{"formula": "intermetallic Fe4Co2AgAu", "sg": "Pmmm, no. 47", "case": "superlattice with 2/2 periodicity", "xc": "PBE", "cell volume per atom [Å³/atom]": 13.3}
{"formula": "Pt6SbAs", "sg": "I4mm, no. 107", "case": "superlattice with 1/1 periodicity", "xc": "PBE", "cell volume per atom [Å³/atom]": 16.8}